DFT results

Crystal  Symmetry  System  Functional  Remark  Result
SnGe2Si  I-42d, #122  mobile holes (h⁺)  HSE06+SOC  -  peak relaxation-time-normalized power factor at 300 K 7.5 ×10¹⁰ W/(m K² s); peak relaxation-time-normalized power factor at 600 K 27 ×10¹⁰ W/(m K² s); peak relaxation-time-normalized power factor at 900 K 55 ×10¹⁰ W/(m K² s)
Gd3CuSnS7  P63, #173  -  r²SCAN  -  c_v at 298 K 0.313 J g⁻¹ K⁻¹
BaAgPdF6  P1, #1  -  r2SCAN and HSE06  signs depend on the cell's orientation  piezoelectric coefficient d31 -2.1 pC/N; piezoelectric coefficient d32 5.1 pC/N; piezoelectric coefficient d33 -4.1 pC/N; piezoelectric coefficient d34 5.8 pC/N; piezoelectric coefficient d35 0.6 pC/N; piezoelectric coefficient d36 -0.9 pC/N
AgInTeSe  I212121, #24  evaluated at temperature T = 300 K  r2SCAN+rVV10  -  median mean free path of heat-carrying phonons 13 nm; median speed of heat-carrying phonons 1.4 km s⁻¹; median relaxation time τ of the heat carriers 8.4 ps
PtSe2F  P-1  at 300 K  r2SCAN+rVV10  -  frequency at 50% cumulative lattice thermal conductivity 46 cm⁻¹; frequency at 90% cumulative lattice thermal conductivity 111 cm⁻¹
InSb2Se3  P-3m1  -  r2SCAN+rVV10  -  formation energy -0.38 eV per atom
Cs2Te5  Cmcm, #63  -  r2SCAN and r2SCAN+rVV10  -  static dielectric constant κ 17.9
AgBiO2  P21/m, #11  electrons in the conduction band  r2SCAN+SOC  -  thermoelectric power at 900 K and a carrier density of 1e+18 cm⁻³ -556 μV/K; thermoelectric power at 900 K and a carrier density of 1e+19 cm⁻³ -360 μV/K; thermoelectric power at 900 K and a carrier density of 1e+20 cm⁻³ -179 μV/K; thermoelectric power at 900 K and a carrier density of 1e+21 cm⁻³ -87 μV/K